DFT-PBEsol run on WZr₅N₆ in C2/m finished: average of the 6 shortest interatomic distances from the W site = 2.248 Å